Simulation summary

formula	case	functional	remark	direction-averaged linear strain of the lattice at zero stress [%]	ratio of linear lattice strain to dopant concentration, ε/N [Å³]	theoretical band gap change due to dopant-induced lattice strain alone [eV]
InSb (F-43m) with Zn on 3.12% of the In sites (4.5×10²⁰ cm⁻³)	periodic array of neutral dopants, at the undoped r2SCAN+rVV10 lattice	r2SCAN meta-GGA	not checked against measurements	-0.259	-5.75	0.047